Compound	Case	Method	Result
intermediate of the gas-phase ligand exchange Ni(EtCp)2 + AlCl3 → Ni(EtCp)Cl + Al(EtCp)Cl2	2S + 1 = 3, old and new bonds coexisting	ωB97X-D3(BJ)	d(Ni–C) for the bond broken by the reaction 2.34 angstrom; Mayer bond index of the Ni-C bond that the reaction cleaves 0.69; d(Al–Cl) for the bond broken by the reaction 2.20 angstrom; Mayer bond index of the Al-Cl bond that the reaction cleaves 0.78; Ni-Cl internuclear distance for the bond formed in going from reactants to products 2.35 angstrom; Mayer bond order of the Ni–Cl bond formed in the reaction 0.49
an intermediate of the gas-phase ligand exchange Ni(CH2CHCH2)Cp + SiF4 → NiCpF + SiF3CH2CHCH2	singlet, with both the old and the new bonds	ωB97X-D3(BJ)	d(Ni–C) for the bond broken by the reaction 2.03 angstrom; Mayer bond index of the Ni-C bond that the reaction cleaves 1.22; d(Si–F) for the bond broken by the reaction 1.90 angstrom; Mayer bond index of the Si-F bond that the reaction cleaves 0.51; Ni-F internuclear distance for the bond formed in going from reactants to products 1.87 angstrom; Mayer bond order of the Ni–F bond formed in the reaction 0.45
intermediate of the gas-phase ligand exchange Ni(CH2CHCH2)Cp + BCl3 → NiCpCl + BCl2CH2CHCH2	on the singlet surface, new bonds made with the old ones still present	ωB97X-D3(BJ)	d(Ni–C) for the bond broken by the reaction 2.05 angstrom; Mayer bond index of the Ni-C bond that the reaction cleaves 1.15; d(B–Cl) for the bond broken by the reaction 2.01 angstrom; Mayer bond index of the B-Cl bond that the reaction cleaves 0.71; Ni-Cl internuclear distance for the bond formed in going from reactants to products 2.20 angstrom; Mayer bond order of the Ni–Cl bond formed in the reaction 0.66